Simulation summary

Crystal, Symmetry, Case, Method, Remark, Maximum zone-center phonon frequency (no LO-TO splitting) [cm-1]
VMoSi4C6, P3m1, -, GGA-PBEsol, without LO-TO splitting, 796
Ga2AsSb, Cm, -, r²SCAN, without LO-TO splitting, 255
CsCaP, P4/nmm, +1% biaxial strain in the (001) plane, r²SCAN, without LO-TO splitting, 239
Ga4Al3As3Sb4, R3m, -, r²SCAN, without LO-TO splitting, 366